Compound	Case	Functional	Remark	Thermochemical threshold energy at 0 K [eV]
ionizing electron–Bi(SiH3) collision yielding SiH3⁺ + Bi + 2e in the gas phase	-	B2GP-PLYP-D3(BJ)//ωB97X-D3(BJ)	not checked against measurements	10.03
electron-impact fragmentation of IrCl2Br2 gas into the cation IrClBr2⁺ and the atomic anion Cl⁻	-	PBE0-D3(BJ)//ωB97X-D3(BJ)	not checked against measurements; a ground state's spin is unsure	7.94
gas-phase dissociative ionization e⁻ + ZrCl3(Me-amd) → ZrCl3 + Me-amd⁺ (rearranged) + 2 e⁻	Me-amd: N,N'-dimethylacetamidinato	r²SCAN-D4//ωB97X-D3(BJ)	not checked against measurements	12.80
ionizing electron–Sr(OH) collision yielding OH⁺ + Sr + 2e in the gas phase	-	r²SCAN-D4//ωB97X-D3(BJ)	not checked against measurements	17.32
the gas-phase ion-pair formation e⁻ + AlCl(OSiH3) → Al(OSiH3)⁺ + Cl⁻ + e⁻	-	B2GP-PLYP-D3(BJ)//ωB97X-D3(BJ)	not checked against measurements	8.24
gas-phase dissociative ionization e⁻ + WCpH → WCp⁺ + H + 2 e⁻	-	r²SCAN-D4//ωB97X-D3(BJ)	not checked against measurements; a ground state's spin is unsure	9.70
gas-phase dissociative electron attachment e⁻ + Zr(NCO)(OMe)3 → Zr(OMe)3 + NCO⁻	-	B2GP-PLYP-D3(BJ)//ωB97X-D3(BJ)	not checked against measurements	1.82
gas-phase dissociative electron attachment e⁻ + ZnEt(nBu) → Zn(nBu)⁻ + C2H5	-	PBE0-D3(BJ)//ωB97X-D3(BJ)	not checked against measurements	1.99
gas-phase dissociative ionization e⁻ + Ta(NtBu)(NEt2)2 → Ta(NEt2)2 + NtBu⁺ (rearranged) + 2 e⁻	-	PBE0-D3(BJ)//ωB97X-D3(BJ)	not checked against measurements	11.80
gas-phase negative ion formation via e⁻ + TaOCl2 → TaOCl⁻ + Cl	-	ωB97M-V//ωB97X-D3(BJ)	not checked against measurements	3.36
gas-phase ion-pair formation e⁻ + Te(OMe) → Te⁻ + OCH3⁺ (rearranged) + e⁻	-	ωB97M-V//ωB97X-D3(BJ)	not checked against measurements	7.34
the gas-phase dissociative electron attachment e⁻ + MoI → Mo + I⁻	-	B2GP-PLYP-D3(BJ)//ωB97X-D3(BJ)	not checked against measurements	-0.18
gas-phase dissociative electron attachment e⁻ + GeEtCl3 → GeCl3 + C2H5⁻	-	B2GP-PLYP-D3(BJ)//ωB97X-D3(BJ)	not checked against measurements	3.60
electron-induced heterolytic cleavage of gas-phase SrF into the Sr cation and the F anion	-	CCSD(T)//ωB97X-D3(BJ)	not checked against measurements	7.79
gas-phase dissociative ionization e⁻ + SiEt3Cl → SiEt2Cl + C2H5⁺ + 2 e⁻	-	ωB97M-V//ωB97X-D3(BJ)	not checked against measurements	11.86
dissociative ionization of gaseous PH2(OH) by electron impact to give PH2 + OH⁺ + 2 e⁻	-	CCSD(T)//ωB97X-D3(BJ)	not checked against measurements	16.67
gas-phase dissociative ionization e⁻ + FeCp(CO)2 → Fe(CO)2 + Cp⁺ + 2 e⁻	-	PBE0-D3(BJ)//ωB97X-D3(BJ)	not checked against measurements	12.08
the gas-phase dissociative electron attachment e⁻ + ZrF3(NMe2) → ZrF2(NMe2) + F⁻	-	B2GP-PLYP-D3(BJ)//ωB97X-D3(BJ)	not checked against measurements	3.29
the gas-phase dissociative ionization e⁻ + BH(NMe2)2 → BH(NMe2)⁺ + NMe2 + 2 e⁻	-	r²SCAN-D4//ωB97X-D3(BJ)	not checked against measurements	10.98
gas-phase dissociative ionization e⁻ + B(OEt)3 → B(OEt)2 + OEt⁺ (rearranged) + 2 e⁻	-	r²SCAN-D4//ωB97X-D3(BJ)	not checked against measurements	11.83
gas-phase negative ion formation via e⁻ + TaH2F3 → TaH2F2⁻ + F	-	ωB97M-V//ωB97X-D3(BJ)	not checked against measurements; a ground state's spin is unsure	5.02
gas-phase dissociative ionization e⁻ + CH2Ph → C7H6⁺ (SMILES [CH]c1ccccc1) + H + 2 e⁻	parent molecule: benzyl radical	B2GP-PLYP-D3(BJ)//ωB97X-D3(BJ)	not checked against measurements; spin-contaminated	11.89
gas-phase negative ion formation via e⁻ + HfO(OH) → Hf(OH)⁻ + O	-	r²SCAN-D4//ωB97X-D3(BJ)	not checked against measurements	7.56
gas-phase dissociative electron attachment e⁻ + TaF4(OtBu) → TaF3(OtBu) + F⁻	-	PBE0-D3(BJ)//ωB97X-D3(BJ)	not checked against measurements	2.73
the gas-phase ion-pair formation e⁻ + AlCl2(dmp) → AlCl(dmp)⁺ + Cl⁻ + e⁻	dmp: 3-dimethylaminopropyl	r²SCAN-D4//ωB97X-D3(BJ)	not checked against measurements	7.12
reaction SbH3(g) + e⁻ → SbH2⁺(g) + H(g) + 2e⁻	-	CCSD(T)//ωB97X-D3(BJ)	not checked against measurements	11.37
the gas-phase dissociative electron attachment e⁻ + InMe2(dmp) → InMe2⁻ + dmp	dmp: 3-dimethylaminopropyl	PBE0-D3(BJ)//ωB97X-D3(BJ)	not checked against measurements	1.92
gas-phase dissociative ionization e⁻ + SnCl2(thf) → SnCl2⁺ + THF + 2 e⁻	thf: tetrahydrofuran	PBE0-D3(BJ)//ωB97X-D3(BJ)	not checked against measurements	10.68
Br⁻ formation from gas-phase CaBr by electron attachment with loss of atomic Ca	-	ωB97M-V//ωB97X-D3(BJ)	not checked against measurements	0.13
gas-phase ion-pair formation e⁻ + CuCp(PH3) → Cu(PH3)⁺ + Cp⁻ + e⁻	-	B2GP-PLYP-D3(BJ)//ωB97X-D3(BJ)	not checked against measurements	7.77
dissociative attachment of an electron to an isolated BF3(thf) molecule to give BF2(thf) and an atomic fluorine anion	thf: tetrahydrofuran	B2GP-PLYP-D3(BJ)//ωB97X-D3(BJ)	not checked against measurements	4.05
Cl⁻ production by DEA to gas-phase RuCl2(CO)2 with RuCl(CO)2 as the neutral fragment	-	r²SCAN-D4//ωB97X-D3(BJ)	not checked against measurements	-0.59